First-principles data

formula & space group & theory & result \\
\hline
tetragonal SnTaRh2 & I4/mmm & r2SCAN & magnetic polarization J 0.083 T; Fermi-level spin polarization -22 % \\
orthorhombic CuRhNi2 & Pmmm & r2SCAN & magnetic polarization J 0.57 T; Fermi-level spin polarization -61 % \\
monoclinic IrBa6Sb2 & P2_1/c & r2SCAN+rVV10 & magnetic polarization J 0.029 T; Fermi-level spin polarization 88 % \\
cubic Co21MnMoB6 & F-43m & r2SCAN & magnetic polarization J 1.25 T; Fermi-level spin polarization -56 % \\
Na2Ce2Cl7 & Imm2 & r2SCAN+U & magnetic polarization J 0.13 T \\
monoclinic CrCs2Cl4F2 & C2/m & r2SCAN+U+rVV10 & magnetic polarization J 0.10 T \\
cubic Ti3Sb & Pm-3n & r2SCAN & magnetic polarization J 0.42 T; Fermi-level spin polarization -3 % \\
FeNiRh2 & P4/mmm & r2SCAN & magnetic polarization J 1.23 T; Fermi-level spin polarization -23 % \\
rhombohedral Sr6BiFeB6O18 & R-3 & r2SCAN+U & magnetic polarization J 0.15 T \\
tetragonal Mo3V4Ti & P4/mmm & r2SCAN & magnetic polarization J 0.22 T; Fermi-level spin polarization -26 % \\
tetragonal RhFe2 & I4/mmm & r2SCAN & magnetic polarization J 2.12 T; Fermi-level spin polarization -55 % \\
trigonal MoVTeSe3 & P3m1 & r2SCAN+rVV10 & magnetic polarization J 0.090 T; Fermi-level spin polarization 64 % \\